First-principles data

r2SCAN+U predicts that Cu1 H6 O14 Pb4 S2 (P-1) has a minimum hydrogen–oxygen bond distance d_min of 0.97 Å, a minimum sulfur–oxygen bond distance d_min of 1.48 Å, a minimum copper–oxygen bond distance d_min of 1.95 Å and a minimum lead–oxygen bond distance d_min of 2.37 Å.
r2SCAN+rVV10 gives BaSrCaBr6 (P-31c) a minimum calcium–bromine bond distance d_min of 2.88 Å, a minimum strontium–bromine bond distance d_min of 3.03 Å and a minimum barium–bromine bond distance d_min of 3.21 Å.
r²SCAN gives La4NiSn3 (Pmm2) a minimum nickel–tin bond distance d_min of 2.72 Å, a dNN(Sn–Sn) of 3.03 Å, a minimum lanthanum–nickel bond distance d_min of 3.15 Å and a minimum lanthanum–tin bond distance d_min of 3.23 Å.
r2SCAN+rVV10 gives As2 Se1 Sn6 Te3 (C2/m) a minimum tin–arsenic bond distance d_min of 2.89 Å, a minimum tin–selenium bond distance d_min of 2.96 Å and a minimum tin–tellurium bond distance d_min of 3.06 Å.
r2SCAN+rVV10 gives Se2 Te1 Tl2 (C2/c) a dNN(Se–Se) of 2.41 Å, a minimum tellurium–selenium bond distance d_min of 2.83 Å and a minimum thallium–tellurium bond distance d_min of 3.32 Å.
r²SCAN gives Fe4 Nb1 Ti1 (F-43m) a dNN(Fe–Fe) of 2.42 Å, a minimum niobium–iron bond distance d_min of 2.84 Å and a minimum titanium–iron bond distance d_min of 2.84 Å.
r2SCAN+rVV10 predicts that Ba8 Ir1 Pt3 (R-3m) has a minimum barium–iridium bond distance d_min of 3.04 Å and a minimum barium–platinum bond distance d_min of 3.09 Å.
r²SCAN gives Ir6 Sc1 Ti5 (Immm) a minimum titanium–iridium bond distance d_min of 2.61 Å and a minimum scandium–iridium bond distance d_min of 2.81 Å.
r²SCAN predicts that Ce2 O2 Sb1 (I4/mmm) has a minimum cerium–oxygen bond distance d_min of 2.34 Å and a minimum cerium–antimony bond distance d_min of 3.49 Å.
r²SCAN gives As1 Cu2 Mg1 Se4 (I-42m) a minimum copper–selenium bond distance d_min of 2.40 Å, a minimum arsenic–selenium bond distance d_min of 2.53 Å and a minimum magnesium–selenium bond distance d_min of 2.59 Å.
r²SCAN predicts that Ag2 Y2 Zn1 (P4/mbm) has a dNN(Ag–Ag) of 2.77 Å, a minimum yttrium–silver bond distance d_min of 2.89 Å and a minimum silver–zinc bond distance d_min of 2.99 Å.
r2SCAN+rVV10 predicts that Rb2Cd2BiAs (P4mm) has a minimum cadmium–arsenic bond distance d_min of 2.85 Å, a minimum cadmium–bismuth bond distance d_min of 3.00 Å, a minimum rubidium–arsenic bond distance d_min of 3.58 Å and a minimum rubidium–bismuth bond distance d_min of 3.62 Å.
r²SCAN gives As1 La2 Rh8 (Amm2) a minimum rhodium–arsenic bond distance d_min of 2.33 Å, a dNN(Rh–Rh) of 2.61 Å and a minimum lanthanum–rhodium bond distance d_min of 3.02 Å.
r²SCAN gives Cu1 Mg1 O8 Pu2 (Cmmm) a minimum plutonium–oxygen bond distance d_min of 1.89 Å, a minimum copper–oxygen bond distance d_min of 1.91 Å and a minimum magnesium–oxygen bond distance d_min of 1.97 Å.
r²SCAN gives Ir2 Sn3 Zr3 (P-62m) a minimum zirconium–iridium bond distance d_min of 2.85 Å and a minimum iridium–tin bond distance d_min of 2.88 Å.
r²SCAN predicts that F1 H3 K1 O4 P1 (P2_1/c) has a minimum hydrogen–oxygen bond distance d_min of 1.01 Å, a minimum hydrogen–fluorine bond distance d_min of 1.02 Å, a minimum phosphorus–oxygen bond distance d_min of 1.51 Å and a minimum potassium–fluorine bond distance d_min of 2.63 Å.
r²SCAN gives Ni3 Rh1 Si4 Y2 (P-4m2) a minimum nickel–silicon bond distance d_min of 2.30 Å, a minimum rhodium–silicon bond distance d_min of 2.38 Å and a minimum yttrium–nickel bond distance d_min of 3.00 Å.
r2SCAN+rVV10 predicts that C6H3Li2N3O7 (P2_1) has a minimum carbon–hydrogen bond distance d_min of 1.08 Å, a minimum oxygen–hydrogen bond distance d_min of 1.13 Å, a minimum carbon–oxygen bond distance d_min of 1.23 Å, a minimum oxygen–nitrogen bond distance d_min of 1.24 Å, a minimum carbon–nitrogen bond distance d_min of 1.32 Å and a minimum lithium–oxygen bond distance d_min of 1.96 Å.
r2SCAN+rVV10 gives Mn1 Te3 Y1 (P2_1/m) a minimum manganese–tellurium bond distance d_min of 2.70 Å and a minimum yttrium–tellurium bond distance d_min of 3.07 Å.
r²SCAN gives CaAg2Sb2 (Cmcm) a minimum silver–antimony bond distance d_min of 2.80 Å, a dNN(Sb–Sb) of 3.12 Å and a minimum calcium–antimony bond distance d_min of 3.28 Å.
r2SCAN+rVV10 predicts that Br4 Pu1 (C2/c) has a minimum plutonium–bromine bond distance d_min of 2.64 Å.
r²SCAN predicts that C6 Mn2 Y3 (P6_3/m) has a dNN(C–C) of 1.36 Å, a minimum manganese–carbon bond distance d_min of 1.82 Å and a minimum yttrium–carbon bond distance d_min of 2.46 Å.
r²SCAN predicts that K2 Rh1 S2 (Immm) has a minimum rhodium–sulfur bond distance d_min of 2.35 Å and a minimum potassium–sulfur bond distance d_min of 3.25 Å.
r²SCAN gives Au3 Ru1 Y4 (P4/mmm) a minimum yttrium–ruthenium bond distance d_min of 2.98 Å and a minimum yttrium–gold bond distance d_min of 3.08 Å.
r2SCAN+rVV10 gives C8H20Cl5Hg2N (P-1) a minimum hydrogen–carbon bond distance d_min of 1.09 Å, a minimum nitrogen–carbon bond distance d_min of 1.51 Å and a minimum mercury–chlorine bond distance d_min of 2.36 Å.
r²SCAN gives Ba3 O6 Sb1 (R-3) a minimum antimony–oxygen bond distance d_min of 1.99 Å and a minimum barium–oxygen bond distance d_min of 2.59 Å.
r²SCAN predicts that Fe4 Ga11 Mn9 (Cmmm) has a minimum iron–gallium bond distance d_min of 2.55 Å, a minimum manganese–iron bond distance d_min of 2.61 Å, a minimum manganese–gallium bond distance d_min of 2.64 Å and a dNN(Mn–Mn) of 2.72 Å.
r²SCAN gives L21 Co2NbGa a minimum cobalt–gallium bond distance d_min of 2.57 Å and a minimum cobalt–niobium bond distance d_min of 2.57 Å.
r2SCAN+rVV10 predicts that Na3Ce2AgSe6 (C2/m) has a minimum cerium–selenium bond distance d_min of 2.85 Å, a minimum silver–selenium bond distance d_min of 2.93 Å and a minimum sodium–selenium bond distance d_min of 2.95 Å.
r2SCAN+rVV10 predicts that Ag1 Br6 Rb1 Y1 (C2) has a minimum silver–bromine bond distance d_min of 2.61 Å, a minimum yttrium–bromine bond distance d_min of 2.72 Å and a minimum rubidium–bromine bond distance d_min of 3.36 Å.
r²SCAN gives Ru3 Sc2 Zr1 (P-3m1) a minimum zirconium–ruthenium bond distance d_min of 2.73 Å and a minimum scandium–ruthenium bond distance d_min of 2.75 Å.
r2SCAN+rVV10 gives Bi3 Ca3 La1 (P2_13) a minimum calcium–bismuth bond distance d_min of 3.21 Å and a minimum lanthanum–bismuth bond distance d_min of 3.24 Å.